crystal & space group & system & functional & remark & result \\
\hline
an O vacancy in amorphous In-Ga-Zn oxide (In:Ga:Zn = 2:1:3) & - & mean over sites, Fermi level at the conduction band minimum, against ½O2 & HISS & a learned potential made the glass; not checked against measurements & formation energy (charge +2) 3.89 eV \\
Ti(NMe2)4 adsorbed on bare Ti(0001) & - & coverage 0.84 per nm², intact & r²SCAN+rVV10 & the slab's magnetism is unchecked; the slab's magnetism is probably much exaggerated; at best metastable, as a reacted form is lower in r2SCAN+rVV10 & deformation energy of the surface 0.79 eV; deformation energy of the adsorbate 1.88 eV; interaction energy of the deformed adsorbate and surface -5.22 eV; nonlocal dispersion term of the adsorption energy -0.99 eV \\
gaseous GeO(OH)2⁻ & - & doublet, anion of: dihydroxooxogermanium & ωB97X-D3(BJ) & - & zero-point energy 0.794 eV; lowest harmonic wavenumber 201 cm-1; highest harmonic wavenumber 3860 cm-1 \\
Al-terminated L10 TiAl(001) with a flat, clean surface & - & primitive surface cell & r2SCAN & - & relaxation of the top interlayer spacing (negative if it contracts) -7.4 % \\
gaseous IF7 & - & name: iodine heptafluoride & binary-encounter-Bethe (BEB) theory on Hartree-Fock orbitals with an ωB97M-V threshold & not checked against measurements & total electron-impact ionization cross section at 15 eV 0.0202 Å²; total electron-impact ionization cross section at 20 eV 0.325 Å²; total electron-impact ionization cross section at 30 eV 2.87 Å²; total electron-impact ionization cross section at 50 eV 6.40 Å²; total electron-impact ionization cross section at 70 eV 8.15 Å²; total electron-impact ionization cross section at 100 eV 9.16 Å² \\
Mo(NH)I$_{3}$* dissociation to MoI$_{3}$* + NH* on β-Mo$_{2}$N(001) (Mo/N termination) & - & - & harmonic transition-state theory on optB88-vdW//rev-vdW-DF2 & the same calculation in rev-vdW-DF2 missed its lab check on barriers; the program warned about an electronic state; only an estimate, as no saddle converged & log10 of the forward rate constant in s⁻¹ (200 °C) 2.8; log10 of the forward rate constant in s⁻¹ (300 °C) 4.6; log10 of the forward rate constant in s⁻¹ (400 °C) 5.9 \\
diamond cubic silicon & - & Os$_{i}$ center, charge +1, spin 1/2, about D2d symmetry, nucleus: Si with 4 Si at 2.35 to 2.36 Å, 4.53 Å from the atom with the most spin, mean of 4 alike & HSE06 & sensitive to the k-mesh & net spin on the atom (in its Voronoi cell) 0.018 electrons; net s spin on the atom (in its PAW sphere) 0.003 electrons; net p spin on the atom (in its PAW sphere) 0.006 electrons \\
gaseous CaCl & - & name: calcium monochloride & ωB97X-D3(BJ) & - & zero-point energy 0.024 eV; harmonic wavenumber 387 cm-1 \\
Ti$_{2}$Rh intermetallic & I4/mmm, tetragonal & r2SCAN structure & LAK + Boltzmann transport with a constant mean free path & not checked against measurements & transverse orbital magnetoresistance Δρ/ρ (averaged over three axes, with field times mean free path at 100 T nm) 0.43 %; transverse orbital magnetoresistance Δρ/ρ (averaged over three axes, with field times mean free path at 1000 T nm) 19 %; longitudinal orbital magnetoresistance Δρ/ρ (averaged over three axes, with field times mean free path at 100 T nm) 0.22 %; longitudinal orbital magnetoresistance Δρ/ρ (averaged over three axes, with field times mean free path at 1000 T nm) 11 % \\
gas-phase dissociative ionization e⁻ + iPr → CH3CH⁺ (rearranged) + CH3 + 2 e⁻ & - & parent molecule: isopropyl radical & B2GP-PLYP-D3(BJ)//ωB97X-D3(BJ) & not checked against measurements & thermochemical threshold energy at 0 K 11.40 eV \\
CH$_{2}$C(C)CH(a) → CH$_{2}$CCH(a) + C(a) on the ruthenium (10$\bar{1}$1) surface & - & - & rev-vdW-DF2 & this method missed its lab check & activation barrier from the adsorbed reactant 1.17 eV \\
reaction Al(CH3CH(CH2)CH3)2(Cp)* → Al(CH3CH(CH2)CH3)2* + (Cp)* on Al-terminated θ-CuAl2(001) & - & - & RPBE//rev-vdW-DF2 & an earlier saddle may be higher; no saddle was found on the path; the reactant is unbound in this method, so this means little; the top lies below the separated reactants or products & energy of the proposed path's top above the adsorbed reactant -0.06 eV \\
the aqueous equilibrium [SnF(H2O)5]³⁺ + F⁻ ⇌ [SnF2(H2O)4]²⁺ + H2O & - & - & PBE0-D3(BJ)/SMD//B3LYP-D4 with no outer waters & the same calculation in ωB97M-V/SMD missed its lab check; the method's mean absolute error on like measurements is 8.8 log units & log10 of the binding constant at 25 °C 29.2 \\
aqueous half-reaction [Mn(NH3)2(H2O)4]³⁺ + e⁻ ⇌ [Mn(NH3)2(H2O)4]²⁺ & - & - & r²SCAN-D4/SMD//B3LYP-D4 with 12 explicit outer waters & the method's mean absolute error on like measurements is 0.30 V & standard reduction potential vs SHE 0.84 V \\
gaseous Fe(CO)3(NCMe)⁻ & - & doublet, anion of: (acetonitrile)tricarbonyliron & ωB97X-D3(BJ) & - & Hirshfeld charge on the Fe atom -0.15 e; least positive Hirshfeld charge on one carbonyl ligand -0.31 e; most positive Hirshfeld charge on one carbonyl ligand -0.26 e; Hirshfeld charge on the acetonitrile ligand 0.03 e; Hirshfeld spin population on the Fe atom 1.01; lowest Hirshfeld spin population on one carbonyl ligand -0.03 \\
surface reaction CH$_{3}$C(C)CH$_{2}$_ads → CH$_{3}$CC_ads + CH$_{2}$_ads on Al$_{3}$Ta(110), Al termination & - & - & harmonic transition-state theory on RPBE//rev-vdW-DF2 & - & log10 of the forward rate constant in s⁻¹ (200 °C) 2.2; log10 of the forward rate constant in s⁻¹ (300 °C) 4.2; log10 of the forward rate constant in s⁻¹ (400 °C) 5.7; log10 of the backward rate constant in s⁻¹ (300 °C, per site at unit coverages) 5.3 \\
oxygen vacancy in amorphous In–Ga–O (In:Ga = 1:2) & - & 180-atom sample no. 8, Fermi level at the conduction band minimum, against ½O2 & HISS & a learned potential made the glass; not checked against measurements; corrected for the glass's own relaxation; a lower path may be missing & lowest formation energy plus long-range migration barrier (charge +2) 5.03 eV \\
bare TiN(100) surface & - & reaction MoF6 → MoF5* + F* at a full inhibitor layer of bis(dimethylamino)dimethylsilane (bound by SiMe2(NMe2)2 → SiC4H12N* + C2H6N*; 1.1 per nm²), 1.78 nm² cell, gas at 10 Pa & transition-state theory on optB88-vdW//r²SCAN+rVV10 & not checked against measurements; from a constrained structure, not a true saddle; its electronic state is in doubt; with estimated vibrations & Arrhenius activation energy of the reaction from the adsorbed state (400 °C) 0.65 eV; log10 of the rate constant of the reaction from the adsorbed state in s⁻¹ (400 °C) 8.3; log10 of the reverse rate constant in s⁻¹ (400 °C) -2.8; log10 of the reaction probability per collision (400 °C) 0.0 \\
Al$_{2}$Y intermetallic & Fd$\bar{3}$m, cubic & Y$_{Al}$ center & r²SCAN + dilute-defect thermodynamics & not checked against measurements & effective (Arrhenius) formation energy at 300 °C (stoichiometric crystal) 2.11 eV; effective (Arrhenius) formation energy at 300 °C (0.2 at.% excess Al) 3.89 eV; effective (Arrhenius) formation energy at 300 °C (0.2 at.% excess Y) 0.00 eV \\
amorphous InGaZnO_x (In/Ga/Zn molar ratio 1/1/2) & - & O atom (neighbours Ga at 1.91 Å (which has 4 O), Zn at 1.93 Å (3 O), Zn at 2.01 Å (4 O); 3.32 Å from the defect) at an O vacancy (charge +1; the missing O was bonded to 1 In, 1 Ga and 2 Zn; nearest metals Zn at 1.7 Å, Zn at 2.0 Å, In at 2.3 Å, Ga at 2.9 Å and Ga at 3.7 Å) & LAK on r²SCAN geometries & a learned potential made the glass; this form is never the stable one in HSE06 & net s spin on the atom (in its PAW sphere) 0.004 electrons; net p spin on the atom (in its PAW sphere) 0.043 electrons \\
rutile titanium dioxide & - & Si$_{O}$ center, with the pure elements as reservoirs & HSE06 & an unsure finite-size correction; not checked against measurements & formation energy with Fermi level in mid gap -4.78 eV; most stable charge with Fermi level in mid gap 6 e; formation energy with Fermi level at valence band top (charge +6) -15.01 eV \\
amorphous InGaZnO_x (In/Ga/Zn molar ratio 2/1/2) & - & O atom (neighbours Zn at 1.97 Å (which has 3 O), Zn at 2.00 Å (4 O), Zn at 2.00 Å (5 O), In at 2.29 Å (5 O); 2.99 Å from the defect) at an O vacancy holding one H (charge +1; as H on metal; the missing O was bonded to 1 In, 1 Ga and 1 Zn; nearest metals Ga at 1.8 Å, Zn at 1.9 Å, In at 2.2 Å, In at 3.5 Å and Ga at 3.5 Å) & HSE06 on r²SCAN geometries & such values missed their lab check; a learned potential made the glass & quadrupole coupling C_Q of ¹⁷O -3.53 MHz; field-gradient asymmetry η 0.61 \\
reactant complex (MoO$_{2}$Br$_{2}$ + Si(CH$_{3}$)(OSiH$_{3}$)$_{3}$ → MoO(OSi(OSiH$_{3}$)$_{3}$)(CH$_{3}$)Br$_{2}$, gas phase) & - & singlet; second reactant: a molecular model of a methyl; surface modeled: a low-k organosilicate & r²SCAN-D4//ωB97X-D3(BJ) & not checked against measurements & enthalpy at 298 K relative to the separated reactants -25.2 kJ/mol \\
hydroxylated MgO(111), with 13.1 bridging OH per nm² & - & band of the Mg-O stretch of OH bonded to three Mg (2 modes per cell) at the reacting site after the step O-H* + MoO2Cl2 → O-MoO2Cl* + HCl, 0.9 nm² cell & PBEsol & such values missed their lab check in r2SCAN+rVV10; the product may have lower forms; less sure, as it couples to atoms that were held & harmonic wavenumber (intensity-weighted mean) 466 cm-1 \\